Q: What does TASK give for interstitial H near the interface of amorphous Al2O3 on ZnO(11-20) (2.3 Å into ZnO from interface 1, charge +1 configuration bonded to 1 O, charge -1 configuration bonded to 2 Zn) (remark: one site in one model; one charge is only metastable; the same calculation in HSE06 missed its lab check)?
A: The +1/0 trap level above the ZnO valence band edge is 4.40 eV and the +1/-1 trap level above the ZnO valence band edge is 2.47 eV.